First-principles data

TaMnRh6 (space group P4/mmm, #123), substitutional Hf on the Ta site, 1 in 4 | DFT-r2SCAN | lattice constant a 5.439 Å | cell parameter along the c axis 3.841 Å | mean dopant–neighbour distance over the 12 closest atoms 2.753 Å | change in cell volume per atom 0.513 %